* interstitial H atom in the vicinity of the a-Al2O3/a-SiO2 interface, on the a-SiO2 side, 0.3 Å from interface 2, bonds: 1 O at charge +1, 1 Al at charge -1, Fermi level at the valence band maximum of a-Al2O3, chemical potential from H2 molecules: r2SCAN (remark: one site in one model; a lower state of another sort isn't counted; the H stays a proton, with its electrons on the stack's own atoms; not checked against measurements) formation energy of the defect with charge q = 0 2.30 eV
* atomic H adsorbed on Ir(111) precovered with 23.6 B per nm², 1.61 nm² cell: r²SCAN+rVV10//rev-vdW-DF2 (remark: the same calculation in rev-vdW-DF2 missed its lab check on clean surfaces; the search may have missed a lower arrangement of the layer) formation energy relative to H2(g) -0.89 eV
* WSi2 in I4/mmm, V_W^{0} defect, chemical-potential range limited by precipitation of the pure elements or by vacancies forming spontaneously, without other compounds as competing phases: PBEsol on r²SCAN geometries (remark: not checked against measurements; may not be converged with the cell's size) formation energy in the W-rich limit 3.14 eV, formation energy in the Si-rich limit 1.80 eV
* chlorine substituting for oxygen in amorphous InGaZnO4 with a low density of 5.53 g/cm³, O site, original bond lengths Ga–O 1.86 Å, Zn–O 1.94 Å, In–O 2.32 and 2.40 Å, EF at the CBM, referenced to ½Cl2 and ½O2: DD-PBE0 (remark: a learned potential made the glass; not checked against measurements; one site in one model; a lower form of another sort isn't counted) formation energy at charge +1 2.57 eV
* amorphous indium gallium oxide (In:Ga = 1:5 in atomic ratio) with interstitial oxygen, at a site where it rests at charge 0 as a peroxide ion, with O bonded to Ga at 1.88 Å, In at 2.13 Å, and O bonded to Ga at 1.96 Å, Ga at 1.98 Å, Fermi level at the conduction band minimum, against ½O2: r2SCAN (remark: a learned potential made the glass; not checked against measurements, and a related check on crystals missed; a single hole may be bound too weakly; one site in one model) formation energy at charge -1 -0.31 eV
* Co(PF2) on Al/Co-terminated CoAl(110): RPBE//rev-vdW-DF2 (remark: the same calculation in rev-vdW-DF2 missed its lab check) formation energy taking Co(s), HF(g), PH3(g) and H2(g) as the reference states -0.80 eV
* Co(CH3CH(CH3)NCHCNCH(CH3)CH3) adsorbed on Co/Si-terminated CoSi(100): rev-vdW-DF2 (remark: this method missed its lab check) formation energy taking Co(s), CH4(g), NH3(g) and H2(g) as the reference states 6.02 eV
* SiC(CH3)(NCH3)2 adsorbed on Ru(10-11): r²SCAN+rVV10//rev-vdW-DF2 (remark: the same calculation in rev-vdW-DF2 missed its lab check) formation energy relative to CH4(g), NH3(g), SiH4(g) and H2(g) 1.63 eV
* CuO(hfac) adsorbed on Cu(111), hfac: hexafluoroacetylacetonate: RPBE//rev-vdW-DF2 (remark: the same calculation in rev-vdW-DF2 missed its lab check) energy of formation from Cu(s), H2O(g), CH4(g), HF(g) and H2(g) 12.94 eV
* one N atom replacing one O atom in amorphous Ga-Zn oxide (Ga:Zn atomic ratio 5:1), relative to half a molecule each of N2 and O2, electron chemical potential at the CBM, O site with original nearest neighbours Ga at 1.80, 1.83 Å and Zn at 2.03 Å: DD-PBE0 (remark: a learned potential made the glass; not checked against measurements, and a related check on crystals missed; one site in one model) formation energy at charge +1 6.94 eV, formation energy at charge -1 2.93 eV
* TiI on Al-terminated Al3Ti(110): r²SCAN+rVV10//rev-vdW-DF2 (remark: the same calculation in rev-vdW-DF2 missed its lab check) ΔEf (vs. Ti(s), HI(g), H2(g)) -1.94 eV
* CH3C(O)O adsorbed on Mo(110): rev-vdW-DF2 (remark: this method missed its lab check) E_f [CH4(g)/H2O(g)/H2(g) reference] 0.14 eV
* interstitial N2 molecule in In2O3 (amorphous), at the edge of a void, where it stays intact as N2 at net charge 0, one N attached to In at 2.60 Å and the other with no metal neighbor, electron chemical potential at the CBM, N2 gas reservoir: HSE06 (relaxed in HSE06) (remark: a learned potential made the glass; not checked against measurements; without dispersion; one site in one model) formation energy at charge 0 1.78 eV
* CHCHCHCH adsorbed on θ-CuAl2(001) with Al termination: RPBE//rev-vdW-DF2 (remark: the same calculation in rev-vdW-DF2 missed its lab check) formation energy referenced to gas-phase CH4 and H2 5.34 eV
* amorphous gallium zinc oxide (Ga:Zn = 1:2 in atomic ratio) with interstitial fluorine, site of a three-coordinate fluoride anion at charge -1, F bound to two Zn atoms at 1.99 and 2.12 Å and one Ga at 2.01 Å, Fermi energy at the conduction band edge, with respect to ½F2: HSE06 (remark: a learned potential made the glass; not checked against measurements; one site in one model) formation energy at charge -1 -3.29 eV
* one F atom replacing one O atom in amorphous In-Zn oxide (In:Zn atomic ratio 1:3), four-coordinate oxygen site, bonds before substitution 2.08, 2.11 and 2.35 Å to In and 2.15 Å to Zn, εF at the CBM, ½F2 and ½O2 as references: HSE06 (relaxed in HSE06) (remark: a learned potential made the glass; not checked against measurements; one site in one model) formation energy at charge +1 -1.38 eV, formation energy at charge -1 2.10 eV